YAM (YAM) was studied in DFT-HSE06, where its optical permittivity ε_opt equals 3.27, its real part of the refractive index equals 1.81, its birefringence δ equals 0.030, its below-gap reflectance equals 0.083 and its electronic dipole polarizability equals 20.9 Å³ per formula unit. Experimentally, Y4Al2O9 (phase not stated) has a refractive index of 1.76 (sputtered film, visible range).
SrTiGeO5 in C2/c was studied in DFT-r2SCAN (remark: has imaginary modes), where its optical permittivity ε_opt equals 4.32, its real part of the refractive index equals 2.08, its birefringence δ equals 0.218, its below-gap reflectance equals 0.123, its electronic dipole polarizability equals 12.8 Å³ per formula unit and its highest LO frequency of the IR-active modes equals 838 cm-1.
WF₅ (tungsten pentafluoride) in C2/c was studied in DFT-HSE06, where its optical permittivity ε_opt equals 2.39, its real part of the refractive index equals 1.55, its birefringence δ equals 0.110, its below-gap reflectance equals 0.046 and its electronic dipole polarizability equals 6.21 Å³ per formula unit.
Within DFT-HSE06, mullite-type GdMn₂O₅ is found to have an optical permittivity ε_opt of 5.34, a real part of the refractive index of 2.31, a birefringence δ of 0.300, a below-gap reflectance of 0.157 and an electronic dipole polarizability of 12.7 Å³ per formula unit.
Within r²SCAN and PBEsol+U, Ag2NiGeS4 in P1 is found to have an optical permittivity ε_opt of 9.96, an ionic dielectric constant of 2.50, a real part of the refractive index of 3.16, a birefringence δ of 0.202, a below-gap reflectance of 0.269 and an electronic dipole polarizability of 29.8 Å³ per formula unit.
Within DFT-HSE06, AuOF in R3̄ is found to have an optical permittivity ε_opt of 3.58, a real part of the refractive index of 1.89, a birefringence δ of 0.013, a below-gap reflectance of 0.095 and an electronic dipole polarizability of 5.91 Å³ per formula unit.
Within DFT-r2SCAN, Bi₂Si₂O₇ in C2/m is found to have an optical permittivity ε_opt of 3.97, an ionic dielectric constant of 13.8, a real part of the refractive index of 1.99, a birefringence δ of 0.144, a below-gap reflectance of 0.110 and an electronic dipole polarizability of 18.1 Å³ per formula unit.
Within DFT-HSE06, PdF4 in Fdd2 is found to have an optical permittivity ε_opt of 3.28, a real part of the refractive index of 1.81, a birefringence δ of 0.195, a below-gap reflectance of 0.083 and an electronic dipole polarizability of 6.44 Å³ per formula unit.
Within DFT-r2SCAN, HfZrO₄ (HZO) in I4₁md is found to have an optical permittivity ε_opt of 4.91, an ionic dielectric constant of 69.3, a real part of the refractive index of 2.21, a birefringence δ of 0.120, a below-gap reflectance of 0.143 and an electronic dipole polarizability of 9.07 Å³ per formula unit.
BaF₂ (barium fluoride) in P6₃/mmc was studied in DFT-HSE06, where its optical permittivity ε_opt equals 2.51, its real part of the refractive index equals 1.58, its birefringence δ equals 0.046, its below-gap reflectance equals 0.051 and its electronic dipole polarizability equals 4.02 Å³ per formula unit. Experimentally, BaF2 (Fm-3m) has an electronic permittivity of 2.16 and a refractive index of 1.47 (at 800 nm).
Ag₂HgGeTe₃S in Cm was studied in r²SCAN and r²SCAN+rVV10, where its optical permittivity ε_opt equals 12.0, its ionic dielectric constant equals 4.37, its real part of the refractive index equals 3.47, its birefringence δ equals 0.661, its below-gap reflectance equals 0.305 and its electronic dipole polarizability equals 43.5 Å³ per formula unit.
HgCd₃Te₄ in P4̄3m was studied in r²SCAN and r²SCAN+rVV10, where its optical permittivity ε_opt equals 8.77, its ionic dielectric constant equals 4.43, its real part of the refractive index equals 2.96, its birefringence δ equals 0.000, its below-gap reflectance equals 0.245 and its electronic dipole polarizability equals 47.7 Å³ per formula unit.
Within DFT-HSE06, half-Heusler ScNiSb is found to have an optical permittivity ε_opt of 15.3, a real part of the refractive index of 3.91, a birefringence δ of 0.000, a below-gap reflectance of 0.351 and an electronic dipole polarizability of 11.1 Å³ per formula unit.
Within r²SCAN and r²SCAN+rVV10, Ge₈Te₇Se in R3m is found to have an optical permittivity ε_opt of 34.9, an ionic dielectric constant of 45.2, a real part of the refractive index of 5.91, a birefringence δ of 0.662, a below-gap reflectance of 0.505 and an electronic dipole polarizability of 93.9 Å³ per formula unit.
BaZnTeO5 in C2/c was studied in DFT-HSE06, where its optical permittivity ε_opt equals 3.54, its real part of the refractive index equals 1.88, its birefringence δ equals 0.069, its below-gap reflectance equals 0.094 and its electronic dipole polarizability equals 12.6 Å³ per formula unit.
Within DFT-HSE06, K₄Re₂OCl₁₀ in I4/mmm is found to have an optical permittivity ε_opt of 3.18, a real part of the refractive index of 1.78, a birefringence δ of 0.182, a below-gap reflectance of 0.079 and an electronic dipole polarizability of 42.8 Å³ per formula unit.
Na₂Pd₃O₄ in Immm was studied in DFT-r2SCAN, where its optical permittivity ε_opt equals 7.84, its ionic dielectric constant equals 3.34, its real part of the refractive index equals 2.80, its birefringence δ equals 1.044, its below-gap reflectance equals 0.224 and its electronic dipole polarizability equals 18.2 Å³ per formula unit.
Within DFT-HSE06, La₅V₂O₁₂ in C2 is found to have an optical permittivity ε_opt of 4.17, a real part of the refractive index of 2.04, a birefringence δ of 0.164, a below-gap reflectance of 0.117 and an electronic dipole polarizability of 35.1 Å³ per formula unit.
Within DFT-HSE06, CaMg₂CrN₄ in Pmn2₁ is found to have an optical permittivity ε_opt of 5.09, a real part of the refractive index of 2.26, a birefringence δ of 0.049, a below-gap reflectance of 0.149 and an electronic dipole polarizability of 14.4 Å³ per formula unit.
Within DFT-r2SCAN, MgBe2As2 in P-3m1 is found to have an optical permittivity ε_opt of 9.40, an ionic dielectric constant of 8.48, a real part of the refractive index of 3.07, a birefringence δ of 0.017, a below-gap reflectance of 0.258 and an electronic dipole polarizability of 14.0 Å³ per formula unit.
Within DFT-HSE06, Cs2AgF4 in I4/mmm is found to have an optical permittivity ε_opt of 2.75, a real part of the refractive index of 1.66, a birefringence δ of 0.009, a below-gap reflectance of 0.061 and an electronic dipole polarizability of 12.9 Å³ per formula unit.
Within DFT-r2SCAN, Ba₂ZnMoN₄ in Pmmn is found to have an optical permittivity ε_opt of 5.98, an ionic dielectric constant of 10.2, a real part of the refractive index of 2.44, a birefringence δ of 0.226, a below-gap reflectance of 0.176 and an electronic dipole polarizability of 20.7 Å³ per formula unit.
Ba₂CaSnTe₄ in P2/m was studied in r²SCAN and r²SCAN+rVV10, where its optical permittivity ε_opt equals 7.64, its ionic dielectric constant equals 15.4, its real part of the refractive index equals 2.76, its birefringence δ equals 0.137, its below-gap reflectance equals 0.220 and its electronic dipole polarizability equals 49.3 Å³ per formula unit.
Within r²SCAN and r²SCAN+rVV10, SrAg₂TeSe in P3m1 is found to have an optical permittivity ε_opt of 7.57, an ionic dielectric constant of 5.98, a real part of the refractive index of 2.75, a birefringence δ of 0.014, a below-gap reflectance of 0.218 and an electronic dipole polarizability of 21.8 Å³ per formula unit.